[HSE] Si, In–Sn defect pair (In_{Si}–Sn_{Si}), charge 0, spin 1/2, about C3v symmetry, nucleus: Si with 4 Si at 2.34 to 2.36 Å, 7.87 Å from the atom with the most spin, mean of 3 alike (remark: the isotropic part lacks core polarization): isotropic HFCC of ²⁹Si = -5.43 MHz, ²⁹Si dipolar hyperfine coupling T (A∥ = a_iso + 2T) = -1.88 MHz
[r²SCAN] polar Pca2₁ phase of ZrO2 with 6.25 cat.% Sc and compensating vacancies on 1.56% of O sites, (001) film at +1% biaxial strain, one quasi-random Zr30Sc2O63 cell, uniform polarization reversal with oxygen crossing the cation planes, through Pbcm (remark: the same calculation in r2SCAN+rVV10 missed its lab check; real films switch at far lower fields): Ec,int from the path's maximum slope, forward direction = 15.6 MV/cm, intrinsic coercive field for backward switching, from the steepest slope of the energy path = 15.3 MV/cm
[HSE] In_B–H_ad complex in free-standing monolayer h-BN (remark: depends on the cell's size; not checked against measurements): Eb (neutral defects, energy released on pairing) = 3.57 eV
[optB88-vdW//rev-vdW-DF2] conversion of adsorbed CH3C(CH2)O and adsorbed oxygen into adsorbed CH2C(CH2)O and adsorbed OH on Ru(10-15) (remark: not checked against measurements): reaction energy at infinite separation of the adsorbed species = 0.12 eV